DFT results

r2SCAN+U run on monoclinic BiCrAsO₆ (C2, No. 5) finished: shortest As–O bond length = 1.82 Å, shortest Cr–O bond length = 1.83 Å, shortest Bi–O bond length = 2.31 Å